formula & space group & system & method & remark & result \\
\hline
BePbZn2S4 & I-42m & - & DFT (LDA) & - & volume 19.7 A^3/atom \\
Ga2AlAsSeS2 & Cm & - & DFT (r2SCAN) & doubtful & direction-averaged hole mass m$_{h}$ (harmonic mean) 0.649 m_0 \\
In2Ga2PAs3 & P3m1 & +3.6% uniaxial strain along [0001], other dimensions held & DFT (r2SCAN) & - & computed bandgap 0.00 eV \\
CaTa$_{2}$O$_{6}$ (calcium metatantalate) & C2/m, #12 & - & DFT (PBEsol) & - & B$_{0}$ 104 GPa \\